{"formula": "Cu3AsSe4", "sg": "I-42m", "xc": "DFT (r2SCAN)", "imaginary dielectric function ε_2 (interband only) at 0.5 eV": 33, "imaginary dielectric function ε_2 (interband only) at 0.75 eV": 20, "imaginary dielectric function ε_2 (interband only) at 1 eV": 9.6, "imaginary dielectric function ε_2 (interband only) at 1.25 eV": 7.5, "imaginary dielectric function ε_2 (interband only) at 1.5 eV": 5.8, "imaginary dielectric function ε_2 (interband only) at 2 eV": 7.9}